DFT results

## bare Ir(111), ordered monolayer of the phosphonic acid C6H7O3P (R-PO(OH)2 → RPO3H* + ½ H2, R = phenyl), 5.24 molecules per nm², 2 per cell
optB88-vdW on rev-vdW-DF2 geometries results
remark: not checked against measurements; noisy by about 0.05 eV
Φ$_{bare}$: 5.77 eV